Relaxed structures from a DFT study of Si on C's site near the interface of SiO2 on the polar faces of 4H-SiC (model 3)

They can include metastable forms and reference structures, such as a clean host or a free molecule. Learned potentials proposed many of the starting structures, and made any amorphous part.

A periodic cell (C90H8O62Si120, charge +3, net moment 1 μB), relaxed in HSE06:
280
Lattice="11.0972 0 0 -0.4268 11.089 0 -0.2774 0.1456 26.3739" pbc="T T T"
Si 7.348 10.098 0.38
C 8.035 0.844 0.496
C 5.515 9.634 0.454
C 4.103 4.507 0.595
C 3.234 7.502 0.564
C 0 0.038 0.739
C 5.017 1.53 0.655
C 1.931 2.173 0.728
C 10.117 3.043 0.723
C 7.124 3.771 0.656
C 1.128 5.237 0.75
C 9.249 6.037 0.848
C 6.319 6.714 0.778
C 0.254 8.191 0.817
C 2.395 10.405 0.796
Si 9.758 1.274 1.2
Si 6.735 2.015 1.229
Si 3.699 2.75 1.201
Si 2.849 5.747 1.249
Si 5.007 7.95 1.197
Si 4.204 10.87 1.175
Si 0.719 3.504 1.324
Si 8.825 4.263 1.317
Si 5.835 4.971 1.292
Si -0.13 6.462 1.391
Si 1.994 8.663 1.363
Si 7.97 7.211 1.511
C 8.301 9.083 1.496
Si 10.167 9.465 1.469
Si 1.613 0.532 1.596
Si 7.407 9.891 2.891
C 6.753 2.002 3.146
C 3.73 2.731 3.143
C 4.171 10.839 3.129
C 9.757 1.259 3.171
C 0.762 3.482 3.222
C 8.874 4.18 3.22
C 5.867 4.942 3.197
C 2.88 5.7 3.17
C 5.004 7.893 3.155
C -0.088 6.429 3.276
C 2.074 8.627 3.255
C 1.628 0.509 3.398
C 8.037 7.063 3.368
C 10.286 9.374 3.356
Si 6.218 0.353 3.808
Si 8.461 2.466 3.838
Si 5.433 3.225 3.803
Si 2.47 3.973 3.822
Si 4.565 6.146 3.825
Si 3.351 1.026 3.86
Si 0.362 1.792 3.902
Si 10.579 4.702 3.873
Si 7.587 5.344 3.905
Si 1.624 6.91 3.882
Si 3.765 9.127 3.852
Si 9.758 7.641 3.953
Si 6.641 8.061 4.021
Si 0.862 9.849 3.985
Si 9.219 10.708 4.03
C 6.337 0.239 5.687
C 8.463 2.465 5.735
C 5.463 3.208 5.705
C 2.484 3.963 5.727
C 4.606 6.176 5.726
C 3.767 9.13 5.75
C 3.358 1.004 5.75
C 0.346 1.752 5.783
C 10.591 4.701 5.766
C 7.594 5.403 5.782
C 1.632 6.915 5.774
C 9.744 7.655 5.822
C 6.727 8.351 5.819
C 0.805 9.866 5.847
C 8.928 10.619 5.83
Si 6.751 1.984 6.343
Si 1.643 0.52 6.419
Si 9.748 1.276 6.427
Si 3.762 2.733 6.366
Si 0.783 3.482 6.396
Si 8.893 4.192 6.386
Si 5.877 4.931 6.37
Si 2.903 5.679 6.385
Si -0.065 6.419 6.419
Si 8.046 7.125 6.425
Si 5.001 7.883 6.42
Si 2.071 8.625 6.433
Si 7.184 10.103 6.374
Si 4.191 10.847 6.375
Si 10.199 9.36 6.468
C 6.741 1.975 8.222
C 3.754 2.734 8.246
C 5.876 4.943 8.247
C 1.63 0.523 8.305
C 9.743 1.25 8.283
C 0.785 3.477 8.282
C 8.897 4.205 8.258
C 2.903 5.686 8.273
C -0.065 6.436 8.3
C 8.036 7.158 8.285
C 5.021 7.891 8.286
C 2.061 8.636 8.314
C 10.174 9.382 8.335
C 7.18 10.101 8.252
C 4.189 10.854 8.253
Si 7.176 3.713 8.842
Si 8.03 0.745 8.87
Si 5.023 1.499 8.872
Si 2.065 2.249 8.931
Si 10.174 2.971 8.9
Si 4.169 4.448 8.901
Si 1.205 5.201 8.931
Si 9.328 5.937 8.909
Si 6.325 6.668 8.89
Si 3.321 7.396 8.95
Si 8.467 8.876 8.943
Si 5.464 9.62 8.894
Si 2.482 10.367 8.925
Si 0.358 8.155 8.975
Si -0.506 11.113 8.953
C 8.017 0.736 10.736
C 7.176 3.723 10.701
C 5.007 1.506 10.752
C 2.062 2.263 10.834
C 10.167 2.962 10.77
C 4.157 4.459 10.789
C 1.192 5.214 10.823
C 9.337 5.954 10.784
C 6.332 6.684 10.758
C 3.31 7.402 10.847
C 8.47 8.874 10.846
C 5.457 9.62 10.771
C 2.471 10.38 10.814
C 0.354 8.181 10.883
C -0.524 11.126 10.853
Si 6.733 1.995 11.287
Si 8.889 4.22 11.325
Si 5.883 4.958 11.318
Si 9.676 1.267 11.445
Si 0.754 3.494 11.432
Si 5.034 7.892 11.405
Si 7.164 10.11 11.402
Si 4.184 10.867 11.402
Si 1.62 0.538 11.455
Si 3.775 2.755 11.485
Si 2.884 5.676 11.499
Si -0.071 6.452 11.489
Si 8.033 7.129 11.458
Si 2.065 8.675 11.512
Si 10.162 9.412 11.538
C 6.73 1.972 13.091
C 8.925 4.226 13.141
C 5.87 4.963 13.128
C 1.618 0.574 13.328
C 0.722 3.503 13.3
C 5.043 7.858 13.269
C 7.155 10.081 13.267
C 4.205 10.863 13.276
C 9.622 1.276 13.357
C 2.876 5.655 13.443
C -0.046 6.469 13.397
C 8.046 7.076 13.376
C 2.099 8.71 13.431
C 3.812 2.761 13.452
C 10.17 9.441 13.484
Si 6.333 0.312 13.788
Si 3.369 1.007 13.935
Si 0.246 1.787 13.863
Si 8.278 2.644 13.884
Si 5.657 3.283 13.904
Si 10.52 4.75 13.923
Si 7.538 5.242 13.907
Si 4.639 6.124 13.884
Si 6.747 8.329 13.866
Si 9.725 7.668 14.042
Si 3.87 9.148 13.981
Si 8.783 10.642 14.021
Si 2.398 3.902 14.064
Si 1.663 6.991 14.056
Si 0.819 9.983 14.088
C 7.164 3.713 15.115
O 6.473 0.549 15.388
O 3.43 0.828 15.546
O 0.084 1.879 15.463
O 10.184 4.817 15.534
O 4.86 5.933 15.481
H 9.705 7.643 15.52
O 6.719 8.234 15.481
O 4.256 9.142 15.593
O 8.469 10.662 15.64
O 2.054 3.626 15.677
O 1.778 7.22 15.672
O 1.017 10.246 15.716
H 7.161 3.707 16.2
Si 1.01 2.653 16.538
Si 5.568 8.741 16.51
Si 7.128 11.101 16.471
Si 2.398 0.169 16.609
Si 10.501 4.889 17.13
Si 4.692 6.056 17.082
Si 1.847 6.783 17.237
O 1.703 1.45 17.332
O 6.319 9.947 17.28
O 7.932 1.217 17.446
O 0.01 3.442 17.523
O 0.57 5.897 17.468
O 3.156 5.897 17.48
O 5.207 7.535 17.509
O 5.481 4.866 17.791
O 2.715 10.54 17.822
O 9.319 5.487 18.054
O 1.798 7.882 18.409
Si 7.599 1.707 18.932
O 6.981 3.189 18.965
Si 5.686 4.117 19.205
Si 9.581 6.327 19.45
O 10.471 7.694 19.385
Si 2.552 10.556 19.436
O 6.554 0.688 19.647
O 4.414 3.216 19.631
O 8.993 1.735 19.748
Si 0.868 8.256 19.698
O 1.123 9.861 19.827
O 8.118 6.758 19.949
O 3.794 9.631 19.917
O 3.045 0.96 20.07
O 5.971 5.233 20.334
O 10.343 5.289 20.444
O 5.824 7.885 20.526
Si 3.82 2.208 20.761
Si 6.743 6.583 20.761
Si 4.731 8.958 21.04
O 1.309 7.639 21.141
Si 6.279 0.63 21.249
Si 9.045 1.803 21.35
O 5.041 1.589 21.631
O 5.539 10.203 21.723
O 2.894 3.053 21.779
O 10.194 0.819 21.924
O 7.619 1.246 21.931
O 9.328 3.299 21.858
Si 10.304 4.583 21.89
O 3.752 8.163 22.048
O 2.762 5.711 22.065
O 7.131 6.417 22.331
Si 2.417 7.283 22.256
O 0.653 4.176 22.457
Si 2.257 4.275 22.609
O 9.651 5.633 22.929
O 8.689 9.765 23.011
Si 9.491 11.15 23.305
Si 8.234 6.137 23.458
O 1.936 7.555 23.83
O 6.214 8.76 24.069
Si 7.83 8.94 24.102
O -0.201 11.009 24.1
O 2.673 4.24 24.204
O 9.009 0.969 24.289
O 8.517 7.51 24.273
O 7.157 2.599 24.524
O 6.255 0.176 24.57
O 5.253 4.198 24.608
O 7.704 5.134 24.596
O 3.756 9.193 24.595
O 4.054 6.466 24.774
Si 5.217 9.766 24.897
Si 7.562 1.134 24.968
Si 3.079 7.754 24.995
Si 3.882 4.874 25.082
Si 6.742 3.992 25.164
O 7.964 9.835 25.438
Si 0.776 0.371 25.532
O 1.329 1.937 25.715
O 1.684 10.518 25.781
H 4.745 1.683 25.93
H 9.878 3.219 25.998
H 0.789 5.379 26.025
H 8.957 6.246 26.133
H 6.175 6.857 26.063
H -0.037 8.337 26.093

A periodic cell (C181H16O124Si239, charge +2, net moment 2 μB), relaxed in HSE06:
560
Lattice="10.6704 11.089 0 -11.524 11.089 0 -0.2774 0.1456 26.3739" pbc="T T T"
Si 7.346 10.104 0.395
C 5.515 9.647 0.451
C 7.611 11.939 0.481
C 4.117 4.512 0.593
C 3.259 7.507 0.558
C 6.688 14.86 0.65
C 3.664 15.595 0.613
C 2.815 18.584 0.587
C 0.001 0.039 0.739
C 1.936 2.176 0.73
C -0.973 3.032 0.711
C 1.147 5.233 0.731
C -5.598 9.651 0.679
C -3.502 11.893 0.682
C -6.503 12.62 0.698
C 4.588 12.63 0.664
C -1.411 14.132 0.744
C -4.397 14.869 0.691
C -1.81 5.981 0.774
C -4.804 6.717 0.757
C 6.325 6.724 0.785
C 0.326 8.184 0.785
C -2.592 8.992 0.799
C -8.709 10.411 0.821
C 2.41 10.423 0.809
C -0.397 11.159 0.751
C 1.516 13.287 0.751
C 0.696 16.332 0.767
C -0.174 19.286 0.824
C -2.277 17.131 0.861
Si 2.858 5.753 1.244
Si 5.014 7.961 1.202
Si 4.205 10.886 1.191
Si 9.334 12.367 1.199
Si 6.305 13.113 1.231
Si -7.82 13.844 1.218
Si 3.272 13.851 1.232
Si 0.723 3.509 1.317
Si -2.265 4.256 1.296
Si -3.081 7.216 1.333
Si -6.103 7.948 1.299
Si -6.921 10.884 1.273
Si -1.763 12.369 1.282
Si -4.794 13.123 1.316
Si -2.695 15.357 1.343
Si -5.683 16.071 1.311
Si 5.401 16.079 1.292
Si 2.417 16.841 1.274
Si -0.114 6.467 1.356
Si 2.02 8.672 1.36
Si -0.879 9.457 1.4
Si -3.929 10.19 1.363
Si 0.286 14.6 1.35
Si -0.559 17.559 1.405
Si 1.569 19.755 1.374
C 8.3 9.096 1.51
Si -3.552 18.311 1.524
Si -1.357 20.561 1.481
Si -9.915 11.629 1.608
Si 1.194 11.642 1.614
Si 7.411 9.905 2.916
C 4.165 10.862 3.134
C 6.32 13.113 3.141
C -1.348 1.294 3.164
C 0.751 3.507 3.212
C -2.244 4.235 3.196
C 2.869 5.724 3.16
C -0.1 6.458 3.24
C -3.079 7.213 3.22
C -6.081 7.934 3.196
C 4.982 7.916 3.153
C 2.039 8.662 3.248
C -3.929 10.156 3.236
C -6.929 10.88 3.191
C -1.79 12.352 3.204
C -4.798 13.102 3.205
C -7.806 13.845 3.153
C 3.299 13.842 3.157
C 0.323 14.581 3.24
C -2.659 15.289 3.237
C -5.669 16.048 3.208
C 5.433 16.067 3.182
C 2.458 16.814 3.184
C -0.919 9.421 3.277
C -0.522 17.538 3.285
C 1.64 19.736 3.263
C -9.901 11.623 3.405
C 1.187 11.624 3.404
C -3.5 18.17 3.376
C -1.243 20.488 3.362
Si 2.463 3.994 3.822
Si -0.534 4.74 3.849
Si -3.521 5.476 3.826
Si 4.555 6.164 3.827
Si -4.369 8.427 3.844
Si -5.221 11.376 3.846
Si 5.783 11.468 3.811
Si -3.08 13.566 3.849
Si 8.022 13.606 3.826
Si -6.095 14.32 3.824
Si 5.005 14.354 3.801
Si 2.033 15.085 3.832
Si 4.157 17.302 3.831
Si 0.358 1.817 3.902
Si 1.603 6.941 3.863
Si -1.373 7.694 3.872
Si -7.332 9.159 3.863
Si 3.733 9.153 3.851
Si 0.764 9.88 3.94
Si -2.216 10.642 3.872
Si -8.167 12.133 3.88
Si 2.905 12.136 3.869
Si -0.116 12.875 3.91
Si -0.953 15.807 3.886
Si -3.947 16.449 3.916
Si 1.195 18.021 3.89
Si 6.623 8.083 4.021
Si -10.237 9.872 3.991
Si 9.211 10.74 4.029
Si -1.774 18.751 3.961
C 2.467 3.992 5.723
C -0.52 4.732 5.741
C -3.513 5.468 5.72
C 4.59 6.204 5.723
C -4.369 8.419 5.736
C 3.747 9.157 5.743
C -5.219 11.372 5.737
C 5.9 11.356 5.684
C -3.08 13.581 5.743
C 8.023 13.592 5.72
C -6.082 14.33 5.721
C 5.029 14.328 5.697
C 2.045 15.077 5.731
C 4.167 17.295 5.724
C 0.332 1.781 5.778
C 1.615 6.942 5.752
C -1.373 7.687 5.76
C 6.712 8.376 5.817
C -7.346 9.163 5.756
C -10.304 9.893 5.849
C 0.766 9.891 5.81
C -2.223 10.636 5.761
C 8.917 10.649 5.827
C -8.188 12.126 5.766
C 2.919 12.118 5.751
C -0.098 12.865 5.786
C -0.946 15.815 5.773
C -3.944 16.517 5.788
C 1.194 18.031 5.778
C -1.793 18.771 5.825
Si 6.314 13.106 6.335
Si 5.449 16.064 6.341
Si -1.364 1.311 6.42
Si 0.765 3.516 6.386
Si -2.226 4.245 6.35
Si 2.883 5.71 6.377
Si -0.094 6.459 6.384
Si -3.083 7.194 6.363
Si -6.071 7.925 6.373
Si 4.981 7.911 6.417
Si 2.037 8.658 6.407
Si -0.951 9.405 6.411
Si -3.935 10.138 6.371
Si 7.173 10.13 6.372
Si -6.916 10.884 6.387
Si 4.176 10.873 6.37
Si -9.893 11.638 6.424
Si 1.191 11.629 6.401
Si -1.802 12.355 6.39
Si -4.796 13.095 6.357
Si -7.779 13.852 6.374
Si 3.326 13.85 6.361
Si 0.342 14.587 6.396
Si -2.646 15.297 6.392
Si -5.663 16.046 6.376
Si 2.473 16.797 6.383
Si -0.501 17.531 6.422
Si -3.492 18.238 6.426
Si 1.642 19.742 6.436
Si -1.334 20.477 6.469
C -2.217 4.239 8.226
C -3.076 7.194 8.242
C 7.169 10.127 8.244
C 4.178 10.879 8.244
C -4.798 13.097 8.234
C 6.304 13.09 8.209
C 3.318 13.849 8.236
C -7.786 13.853 8.25
C -5.662 16.061 8.249
C 5.444 16.062 8.222
C -1.368 1.279 8.272
C 0.769 3.506 8.268
C 2.887 5.714 8.262
C -0.084 6.467 8.269
C -6.079 7.923 8.257
C 5.007 7.917 8.278
C 2.042 8.664 8.289
C -0.946 9.41 8.296
C -3.934 10.131 8.254
C -6.928 10.883 8.264
C -9.909 11.638 8.306
C 1.189 11.633 8.288
C -1.798 12.357 8.259
C 0.346 14.59 8.278
C -2.64 15.319 8.259
C 2.466 16.801 8.267
C -0.504 17.55 8.299
C -3.5 18.272 8.283
C 1.622 19.752 8.314
C -1.362 20.497 8.332
Si -3.933 3.744 8.823
Si -4.361 14.827 8.848
Si 2.049 2.278 8.928
Si -0.941 3.006 8.882
Si 4.153 4.477 8.899
Si 1.184 5.233 8.913
Si -1.792 5.974 8.876
Si -4.78 6.702 8.863
Si 3.301 7.426 8.935
Si 0.333 8.188 8.944
Si -2.648 8.907 8.919
Si -5.644 9.648 8.887
Si 5.451 9.646 8.886
Si -8.627 10.393 8.929
Si 2.464 10.391 8.909
Si -0.527 11.135 8.931
Si -3.508 11.859 8.866
Si 7.591 11.863 8.861
Si -6.514 12.616 8.877
Si 4.585 12.615 8.861
Si 1.625 13.36 8.919
Si -1.364 14.075 8.888
Si 3.736 15.566 8.885
Si 0.769 16.313 8.927
Si -2.208 17.047 8.908
Si -5.213 17.783 8.888
Si 2.894 18.514 8.933
Si -3.068 19.989 8.938
Si -0.093 0.053 8.95
Si -0.078 19.269 8.973
C -3.929 3.745 10.681
C -4.773 6.707 10.735
C 7.583 11.849 10.723
C -3.515 11.851 10.732
C 4.574 12.615 10.737
C -4.357 14.836 10.703
C -0.942 2.988 10.75
C 1.18 5.237 10.805
C -1.774 5.977 10.754
C 3.3 7.425 10.832
C -2.637 8.897 10.827
C -5.649 9.643 10.767
C 5.45 9.642 10.759
C -8.635 10.401 10.816
C 2.461 10.399 10.796
C -11.631 11.15 10.847
C -0.535 11.146 10.834
C -6.526 12.618 10.755
C -9.474 13.374 10.828
C 1.627 13.37 10.82
C -1.367 14.071 10.759
C -7.377 15.571 10.783
C 3.725 15.569 10.771
C 0.758 16.323 10.817
C -2.196 17.063 10.78
C -5.202 17.795 10.752
C 2.88 18.513 10.834
C -3.062 19.985 10.837
C 0.341 8.204 10.857
C -0.081 19.291 10.879
Si -2.212 4.243 11.302
Si -5.218 4.978 11.295
Si -4.797 13.101 11.284
Si 6.3 13.104 11.268
Si -2.637 15.324 11.318
Si -5.647 16.065 11.311
Si 0.744 3.514 11.413
Si -3.069 7.152 11.431
Si -6.066 7.912 11.389
Si 5.026 7.912 11.39
Si -3.937 10.131 11.387
Si 7.16 10.131 11.383
Si -6.916 10.886 11.397
Si 4.174 10.885 11.379
Si -9.91 11.646 11.445
Si 1.184 11.643 11.432
Si -1.852 12.373 11.431
Si 9.245 12.379 11.427
Si 0.32 14.598 11.415
Si -3.495 18.238 11.447
Si 2.873 5.696 11.479
Si -0.084 6.473 11.459
Si -9.036 8.692 11.503
Si 2.052 8.694 11.489
Si -0.943 9.432 11.512
Si -7.758 13.862 11.476
Si 3.341 13.862 11.463
Si 2.454 16.784 11.479
Si -0.503 17.559 11.478
Si -1.368 20.522 11.526
C -2.186 4.255 13.119
C -5.238 4.987 13.105
C -4.804 13.085 13.089
C 6.293 13.085 13.071
C -2.611 15.342 13.135
C -5.666 16.076 13.121
C 7.143 10.108 13.248
C 0.712 3.523 13.286
C -6.062 7.88 13.257
C 5.031 7.883 13.255
C -3.95 10.108 13.258
C -6.896 10.885 13.277
C 4.189 10.883 13.252
C -9.913 11.682 13.321
C 1.182 11.681 13.309
C 9.186 12.394 13.343
C 0.287 14.61 13.289
C 2.865 5.679 13.429
C -0.06 6.489 13.371
C -3.065 7.103 13.351
C -9.007 8.726 13.431
C 2.084 8.726 13.416
C -1.91 12.389 13.35
C -7.724 13.872 13.447
C 3.374 13.872 13.435
C 2.443 16.767 13.431
C -0.483 17.578 13.389
C -3.493 18.194 13.365
C -0.937 9.46 13.466
C -1.366 20.552 13.478
Si 5.895 11.42 13.744
Si 0.241 1.801 13.837
Si -2.814 2.657 13.842
Si -4.349 8.349 13.836
Si 6.742 8.353 13.837
Si -5.188 11.423 13.779
Si -0.184 12.888 13.836
Si -0.583 4.764 13.885
Si -3.559 5.263 13.864
Si 4.633 6.143 13.858
Si -8.157 12.115 13.918
Si 2.936 12.115 13.903
Si -3.239 13.743 13.857
Si -5.871 14.389 13.884
Si 5.226 14.39 13.87
Si -1.006 15.851 13.896
Si -3.985 16.351 13.878
Si 4.211 17.228 13.854
Si 2.391 3.917 14.036
Si 1.649 7.002 14.024
Si -1.38 7.684 14.004
Si -7.23 9.162 13.963
Si 3.858 9.164 13.951
Si -2.312 10.66 13.995
Si 8.777 10.667 13.99
Si 1.968 15.005 14.034
Si 1.23 18.089 14.04
Si -1.806 18.774 14.017
Si -10.285 9.998 14.068
Si 0.81 9.998 14.058
C -3.934 3.729 15.081
C -4.36 14.818 15.097
O 0.084 1.884 15.445
O 5.996 11.635 15.354
O -5.041 11.656 15.39
O -0.335 12.971 15.445
O -0.893 4.841 15.513
O -6.241 5.935 15.461
O 4.849 5.954 15.466
H -1.398 7.655 15.484
O -4.376 8.245 15.457
O 6.708 8.263 15.458
O -8.099 11.933 15.538
O 2.995 11.938 15.522
O -1.317 15.93 15.523
H -1.826 18.749 15.498
O -6.848 9.144 15.587
O 4.232 9.15 15.577
O -2.622 10.672 15.627
O 8.445 10.696 15.617
O 2.049 3.643 15.662
O 1.756 7.215 15.655
O -10.085 10.255 15.708
O 1.014 10.258 15.698
O 1.628 14.733 15.662
O 1.345 18.298 15.672
H -3.933 3.722 16.165
H -4.359 14.812 16.182
Si 7.089 11.118 16.42
Si 1.01 2.662 16.51
Si -5.527 8.74 16.482
Si 5.552 8.757 16.479
Si -3.961 11.098 16.458
Si 0.588 13.753 16.51
Si -9.131 11.269 16.59
Si 1.968 11.273 16.578
Si -0.584 4.897 17.101
Si 4.696 6.071 17.06
Si -1.009 15.987 17.11
Si 4.282 17.138 17.057
Si 1.847 6.788 17.212
Si 1.435 17.865 17.23
O -4.779 9.943 17.267
O 6.3 9.965 17.258
O -9.825 12.55 17.321
O 1.279 12.552 17.319
O 7.421 12.348 17.387
O 0.01 3.447 17.504
O 0.581 5.896 17.489
O 3.162 5.914 17.475
O -5.871 7.528 17.489
O 5.212 7.55 17.492
O -3.568 12.26 17.49
O -0.415 14.534 17.506
O 0.161 16.98 17.499
O 2.75 16.985 17.481
O -8.391 10.548 17.814
O 2.717 10.56 17.801
O 5.073 15.944 17.776
O -6.044 15.968 17.785
O -1.765 5.49 18.04
O -2.192 16.586 18.044
O 1.803 7.894 18.387
O 1.393 18.957 18.42
Si 7.146 12.775 18.894
O -4.536 14.259 18.943
Si -3.917 12.772 18.96
O 6.599 14.286 19.018
Si -5.825 15.197 19.181
Si 5.288 15.215 19.197
Si -1.495 6.328 19.43
O -0.61 7.7 19.381
Si -8.546 10.563 19.424
Si 2.572 10.559 19.411
Si -1.924 17.399 19.448
O -1.026 18.763 19.419
O 6.067 11.789 19.611
O -7.089 14.288 19.622
O 4.02 14.309 19.635
Si 0.888 8.26 19.683
O -4.966 11.774 19.698
O 8.565 12.65 19.661
Si 0.471 19.331 19.712
O -9.964 9.852 19.828
O 1.144 9.866 19.819
O -2.547 12.816 19.822
O -2.958 6.766 19.926
O 3.807 9.614 19.886
O -7.294 9.666 19.939
O -3.383 17.831 19.971
O 2.652 12.045 20.068
O -8.501 12.061 20.052
O -5.117 5.264 20.31
O -5.532 16.3 20.323
O -0.737 5.299 20.438
O -1.177 16.337 20.428
O -5.253 7.919 20.474
O 5.839 7.862 20.534
Si -4.341 6.615 20.728
Si -7.705 13.291 20.748
Si 3.415 13.302 20.761
Si -4.766 17.646 20.769
Si 4.741 8.946 21.016
Si -6.341 8.972 21.038
O 1.326 7.642 21.128
Si 5.848 11.714 21.22
O 0.923 18.742 21.166
Si -5.255 11.714 21.3
Si 8.667 12.741 21.259
Si -2.52 12.894 21.427
O -6.521 12.648 21.646
O 4.63 12.683 21.643
O -1.619 3.138 21.682
O 5.544 10.196 21.69
Si -0.771 4.488 21.827
O -5.53 10.187 21.761
O -8.624 14.155 21.754
O 2.48 14.152 21.769
O 9.768 11.731 21.873
O 7.217 12.293 21.87
O -2.209 14.395 21.91
Si -1.219 15.671 21.892
O -7.29 8.143 22.043
O 3.76 8.171 22.033
O -1.417 11.889 22.038
O -3.953 12.375 22.005
O 2.784 5.719 22.052
O 2.336 16.802 22.095
O -3.971 6.463 22.299
Si 2.429 7.288 22.252
O -4.397 17.454 22.342
Si 2.032 18.384 22.286
O 0.681 4.189 22.447
O 0.228 15.252 22.443
Si 2.284 4.284 22.603
Si 1.829 15.359 22.619
O -1.568 5.362 22.906
O -1.852 16.767 22.899
O 8.726 9.654 23.052
O -2.376 9.743 23.255
Si 9.499 11.065 23.307
Si -2.898 6.061 23.416
Si -1.61 11.154 23.449
Si -3.293 17.162 23.471
O 1.953 7.553 23.823
O 1.594 18.702 23.857
O 6.195 8.769 24.064
Si 7.811 8.887 24.14
O -11.29 10.995 24.109
O -0.14 11.082 24.112
O 2.719 4.236 24.187
O -2.348 7.361 24.184
O 8.566 12.001 24.234
O 2.207 15.305 24.214
O -3.092 18.517 24.34
Si -3.005 8.791 24.398
O -4.607 8.634 24.544
O -2.494 11.986 24.509
O 6.809 13.708 24.506
O -3.737 16.057 24.544
O -3.581 5.191 24.572
O 3.755 9.199 24.585
O 5.826 11.281 24.558
O 4.75 15.128 24.638
O -6.225 15.301 24.61
O -7.112 9.098 24.696
O -5.13 11.113 24.687
O -4.417 13.549 24.687
O 4.069 6.466 24.76
O 3.639 17.481 24.775
Si 5.21 9.784 24.907
Si -7.929 7.731 25.042
Si 3.095 7.755 24.999
Si 7.145 12.224 24.959
Si 3.92 4.873 25.087
Si 3.427 15.904 25.111
Si -5.694 9.675 25.196
Si -3.944 12.113 25.203
Si -4.76 15.009 25.205
Si 6.265 15.053 25.17
O 7.951 9.811 25.449
Si -10.733 11.454 25.544
Si 0.374 11.511 25.565
O 1.333 1.935 25.713
O 0.928 13.075 25.73
O -2.523 9.429 25.797
O -9.388 10.525 25.788
O 1.712 10.567 25.791
H 4.301 12.786 25.94
H -1.214 3.211 25.987
H 0.813 5.371 26.007
H -5.058 6.864 26.037
H -6.759 12.747 25.974
H -1.651 14.298 26.021
H 0.36 16.474 26.043
H -2.054 6.152 26.058
H 6.179 6.862 26.071
H 0.042 8.342 26.063
H -2.568 17.337 26.146
H -0.462 19.433 26.101
